First-principles data

When orthorhombic BaBAsS4 (Pnma, #62) (T/K = 600) is calculated with r2SCAN+rVV10, the 50% quantile of the κ_L-weighted phonon frequency distribution for a 100 nm grain size is 41 cm-1 and the 90% quantile of the κ_L-weighted phonon frequency distribution for a 100 nm grain size is 164 cm-1.
We ran r2SCAN+U on perovskite NdMnO3 (T/K = 300) and found that its 50% quantile of the κ_L-weighted phonon frequency distribution for a 100 nm grain size is 81 cm-1 and its 90% quantile of the κ_L-weighted phonon frequency distribution for a 100 nm grain size is 384 cm-1.
When SrCa3Ge2 (Pmc21) (at 300 K) is calculated with r²SCAN, the 50% quantile of the κ_L-weighted phonon frequency distribution for a 100 nm grain size is 52 cm-1 and the 90% quantile of the κ_L-weighted phonon frequency distribution for a 100 nm grain size is 133 cm-1.
We ran r²SCAN on monoclinic Mg5Si2O8F2 (P2_1/c, #14) (T/K = 600) and found that its 50% quantile of the κ_L-weighted phonon frequency distribution for a 100 nm grain size is 113 cm-1 and its 90% quantile of the κ_L-weighted phonon frequency distribution for a 100 nm grain size is 278 cm-1.
When Mg3P2 (P42/nmc) (at 600 K) is calculated with r²SCAN, the 50% quantile of the κ_L-weighted phonon frequency distribution for a 100 nm grain size is 69 cm-1 and the 90% quantile of the κ_L-weighted phonon frequency distribution for a 100 nm grain size is 181 cm-1.
We ran r2SCAN+U+rVV10 on rhombohedral chromium iodide (CrI3) (R-3, #148) (T/K = 600) and found that its 50% quantile of the κ_L-weighted phonon frequency distribution for a 100 nm grain size is 38 cm-1 and its 90% quantile of the κ_L-weighted phonon frequency distribution for a 100 nm grain size is 86 cm-1.
When cubic ZrOS (P2_13, #198) (T/K = 300) is calculated with r²SCAN, the 50% quantile of the κ_L-weighted phonon frequency distribution for a 100 nm grain size is 95 cm-1 and the 90% quantile of the κ_L-weighted phonon frequency distribution for a 100 nm grain size is 223 cm-1.
When NbP2O7 (P21) (at 600 K) is calculated with r²SCAN, the 50% quantile of the κ_L-weighted phonon frequency distribution for a 100 nm grain size is 68 cm-1 and the 90% quantile of the κ_L-weighted phonon frequency distribution for a 100 nm grain size is 355 cm-1.
We ran r²SCAN on trigonal BaPtGeO6 (P312, #149) (T/K = 300) and found that its 50% quantile of the κ_L-weighted phonon frequency distribution for a 100 nm grain size is 62 cm-1 and its 90% quantile of the κ_L-weighted phonon frequency distribution for a 100 nm grain size is 162 cm-1.
When fergusonite PrNbO4 (T/K = 600) is calculated with r²SCAN, the 50% quantile of the κ_L-weighted phonon frequency distribution for a 100 nm grain size is 81 cm-1 and the 90% quantile of the κ_L-weighted phonon frequency distribution for a 100 nm grain size is 389 cm-1.
We ran r²SCAN on monoclinic Cu2MnSnSe2S2 (C2, #5) (T/K = 300) and found that its 50% quantile of the κ_L-weighted phonon frequency distribution for a 100 nm grain size is 41 cm-1 and its 90% quantile of the κ_L-weighted phonon frequency distribution for a 100 nm grain size is 82 cm-1.
We ran r²SCAN on AgPN2 (I-42d) (at 600 K) and found that its 50% quantile of the κ_L-weighted phonon frequency distribution for a 100 nm grain size is 227 cm-1 and its 90% quantile of the κ_L-weighted phonon frequency distribution for a 100 nm grain size is 469 cm-1.
When rocksalt CaPo (T/K = 600) is calculated with r2SCAN+rVV10, the 50% quantile of the κ_L-weighted phonon frequency distribution for a 100 nm grain size is 50 cm-1 and the 90% quantile of the κ_L-weighted phonon frequency distribution for a 100 nm grain size is 70 cm-1.
We ran r²SCAN on tetragonal yttrium molybdenum oxide (Y2MoO6) (I4_1/acd, #142) (T/K = 300) and found that its 50% quantile of the κ_L-weighted phonon frequency distribution for a 100 nm grain size is 171 cm-1 and its 90% quantile of the κ_L-weighted phonon frequency distribution for a 100 nm grain size is 505 cm-1.
We ran r2SCAN+rVV10 on Cs2AgNbSe4 (Fddd) (at 300 K) and found that its 50% quantile of the κ_L-weighted phonon frequency distribution for a 100 nm grain size is 24 cm-1 and its 90% quantile of the κ_L-weighted phonon frequency distribution for a 100 nm grain size is 89 cm-1.
We ran r²SCAN on tetragonal AgCuPO4 (I-4, #82) (T/K = 300) and found that its 50% quantile of the κ_L-weighted phonon frequency distribution for a 100 nm grain size is 60 cm-1 and its 90% quantile of the κ_L-weighted phonon frequency distribution for a 100 nm grain size is 202 cm-1.
When rhombohedral SnSiO3 (R-3, #148) (T/K = 600) is calculated with r2SCAN+rVV10, the 50% quantile of the κ_L-weighted phonon frequency distribution for a 100 nm grain size is 79 cm-1 and the 90% quantile of the κ_L-weighted phonon frequency distribution for a 100 nm grain size is 440 cm-1.
When monoclinic palladium vanadium oxide (PdV2O6) (C2/c, #15) (T/K = 600) is calculated with r²SCAN, the 50% quantile of the κ_L-weighted phonon frequency distribution for a 100 nm grain size is 80 cm-1 and the 90% quantile of the κ_L-weighted phonon frequency distribution for a 100 nm grain size is 698 cm-1.
We ran r2SCAN+U on trigonal Ba3CoSb2O9 (P-3m1, #164) (T/K = 600) and found that its 50% quantile of the κ_L-weighted phonon frequency distribution for a 100 nm grain size is 74 cm-1 and its 90% quantile of the κ_L-weighted phonon frequency distribution for a 100 nm grain size is 309 cm-1.
When ZnCr2O4 (Fd-3m) (at 300 K) is calculated with r2SCAN+U, the 50% quantile of the κ_L-weighted phonon frequency distribution for a 100 nm grain size is 123 cm-1 and the 90% quantile of the κ_L-weighted phonon frequency distribution for a 100 nm grain size is 274 cm-1.
When tetragonal Al4C2SeS (I-4, #82) (T/K = 600) is calculated with r²SCAN, the 50% quantile of the κ_L-weighted phonon frequency distribution for a 100 nm grain size is 116 cm-1 and the 90% quantile of the κ_L-weighted phonon frequency distribution for a 100 nm grain size is 264 cm-1.
We ran r²SCAN on BaYbSi4N7 (P63mc) (at 300 K) and found that its 50% quantile of the κ_L-weighted phonon frequency distribution for a 100 nm grain size is 86 cm-1 and its 90% quantile of the κ_L-weighted phonon frequency distribution for a 100 nm grain size is 362 cm-1.
When cubic zinc cobalt oxide (ZnCo2O4) (Fd-3m, #227) (T/K = 600) is calculated with r2SCAN+U, the 50% quantile of the κ_L-weighted phonon frequency distribution for a 100 nm grain size is 129 cm-1 and the 90% quantile of the κ_L-weighted phonon frequency distribution for a 100 nm grain size is 338 cm-1.
When monoclinic cobalt manganese titanium sulfide (CoMn2Ti2S8) (C2/m, #12) (T/K = 600) is calculated with r²SCAN, the 50% quantile of the κ_L-weighted phonon frequency distribution for a 100 nm grain size is 67 cm-1 and the 90% quantile of the κ_L-weighted phonon frequency distribution for a 100 nm grain size is 165 cm-1.